DFT results

We ran HSE03 on the (10-10) facet of hexagonal yttrium manganese aluminum silicide (Y3MnAl3Si2) in No. 189 (t_film = 17.7 Å) (remark: not the ground state) and found that its density of states within about 0.2 eV of the Fermi level is 0.383 states/eV per atom, its spin polarisation near the Fermi level is -9.36 % and its largest spin moment on one atom is 3.647 μB. When a neutral F vacancy (6-fold site) in Cs2MoF5 in P4/mmm (32-atom cell) is calculated with r2SCAN (remark: doubtful), the net spin moment of the cell is 0.997 μB and the largest spin moment on one atom is 2.533 μB. We ran HSE06 on hexagonal Hf-Zr-Al compound HfZrAl in No. 194 and found that its density of states within about 0.4 eV of the Fermi level is 0.697 states/eV per atom, its shear modulus (Hill average) is 63.35 GPa, its Young's modulus (Hill average) is 160.1 GPa, its elastic constant C11 is 199.6 GPa, its elastic constant C12 is 101.7 GPa and its elastic constant C13 is 53.82 GPa. We ran r2SCAN+D3(BJ) on the point defect B_C in rhombohedral LiScC2O6 in No. 148 (1/8 substitution) and found that its net spin moment of the cell is 1 μB and its largest spin moment on one atom is 0.201 μB. When a neutral B interstitial in CoAl3 in Cmcm (24-atom cell, Al-rich) is calculated with rSCAN (remark: doubtful: it includes the strain energy of another functional's geometry), the formation energy is 2.2 eV. We ran r2SCAN+SOC on the neutral point defect In_Hf in tetragonal Hf-Au-In compound HfAuIn in No. 139 (30-atom supercell, referenced to the pure elements) (remark: doubtful: it includes the strain energy of another functional's geometry) and found that its formation energy is 1.1 eV. We ran HSE06 on a monoclinic Zr-Rh-Au compound Zr2RhAu6(001) slab in No. 12 (t_film = 6.2 Å) (remark: doubtful: it includes the strain energy of another functional's geometry) and found that its surface energy is 1.7 J/m². We ran WC on the (100) facet of tetragonal iridium palladium germanide (IrPdGe) in No. 129 (t_film = 9.6 Å) and found that its work function is 5.0 eV.